{"compound": "a-Ta0.31Ti0.31Si0.17Te0.21O2.16", "method": "r2SCAN+rVV10", "remark": "a learned potential made the glass", "material density [g/cm³]": 5.176, "tensile modulus [GPa]": 72.6, "mean coordination of the cations": 4.90, "mean bond length [Å]": 1.888, "energy of formation ΔEf [eV/atom]": -2.70}
{"compound": "amorphous Ta55Bi45 oxide", "method": "r2SCAN+rVV10", "remark": "a learned potential made the glass", "material density [g/cm³]": 8.258, "tensile modulus [GPa]": 72.3, "mean coordination of the cations": 5.67, "mean bond length [Å]": 2.129, "energy of formation ΔEf [eV/atom]": -2.44}
{"compound": "amorphous Nb69Ti31 oxide", "method": "r2SCAN+rVV10", "remark": "a learned potential made the glass", "material density [g/cm³]": 4.190, "tensile modulus [GPa]": 78.8, "mean coordination of the cations": 5.53, "mean bond length [Å]": 1.953, "energy of formation ΔEf [eV/atom]": -2.97}
{"compound": "amorphous Hf43Si29Al28 oxynitride with 44% N", "method": "r2SCAN+rVV10", "remark": "a learned potential made the glass", "material density [g/cm³]": 6.445, "tensile modulus [GPa]": 169, "mean coordination of the cations": 4.97, "mean bond length [Å]": 1.969, "energy of formation ΔEf [eV/atom]": -2.46}
{"compound": "a-Ge0.19Sb0.08Te0.088S0.642", "method": "a learned potential", "mass density ρm [g/cm³]": 3.093, "atomic density (N) [atoms/nm³]": 33.68}
{"compound": "a-Zn0.63W0.2Ge0.17O1.57", "method": "r2SCAN+rVV10", "remark": "a learned potential made the glass", "material density [g/cm³]": 5.654, "tensile modulus [GPa]": 65.5, "mean coordination of the cations": 4.51, "mean bond length [Å]": 1.920, "energy of formation ΔEf [eV/atom]": -1.84}
{"compound": "amorphous Ca59Zr20Ti16P5", "method": "DFT-r2SCAN", "remark": "a learned potential made the glass", "material density [g/cm³]": 2.573, "average number of nearest neighbors per atom": 12.0, "mean bond length [Å]": 3.552, "energy of formation ΔEf [eV/atom]": 0.0543}
{"compound": "a-As0.5P0.08Te0.42", "method": "r2SCAN+rVV10", "remark": "a learned potential made the glass", "material density [g/cm³]": 5.195, "tensile modulus [GPa]": 21.6, "average number of nearest neighbors per atom": 2.62, "mean bond length [Å]": 2.580, "energy of formation ΔEf [eV/atom]": 0.129}
{"compound": "a-Ge0.22Sb0.36Se0.11S0.31", "method": "r2SCAN+rVV10", "remark": "a learned potential made the glass", "material density [g/cm³]": 4.637, "tensile modulus [GPa]": 26.0, "average number of nearest neighbors per atom": 2.84, "mean bond length [Å]": 2.546, "energy of formation ΔEf [eV/atom]": -0.0921}
{"compound": "amorphous silicon oxynitride (N/(N+O) = 0.13)", "method": "r2SCAN+rVV10", "remark": "a learned potential made the glass", "material density [g/cm³]": 2.377, "tensile modulus [GPa]": 93.7, "mean coordination of the cations": 3.98, "mean bond length [Å]": 1.642, "energy of formation ΔEf [eV/atom]": -2.65}
{"compound": "a-Pb0.46Bi0.2Al0.09Te0.25O1.4", "method": "r2SCAN+rVV10", "remark": "a learned potential made the glass", "material density [g/cm³]": 7.360, "tensile modulus [GPa]": 34.3, "mean coordination of the cations": 4.40, "mean bond length [Å]": 2.229, "energy of formation ΔEf [eV/atom]": -1.41}
{"compound": "a-La0.5Zr0.31Hf0.19O1.75", "method": "r2SCAN+rVV10", "remark": "a learned potential made the glass", "material density [g/cm³]": 6.565, "tensile modulus [GPa]": 110, "mean coordination of the cations": 6.58, "mean bond length [Å]": 2.307, "energy of formation ΔEf [eV/atom]": -3.74}